Computed values

bare Co(0001), surface Co atom (bonded to 9 Co, and to O of the adsorbate; 0.1 Å above the adsorbate-free surface's top heavy atom) beside the adsorbed product of the step OMe* → H2C=O* + H* (earlier: OMe is adsorbed alone), coverage 1.19 per nm² by r2SCAN ΔSCF on r2SCAN+rVV10 geometries (remark: the product may have lower forms; about the mean of a spin-split line) → Co 2p3/2 chemical shift referenced to the substrate's own Co 2p3/2 line -0.01 eV, initial-state contribution to the Co 2p3/2 core-level shift relative to the substrate peak -0.07 eV, ΔBE_final(Co 2p3/2) vs. substrate peak 0.06 eV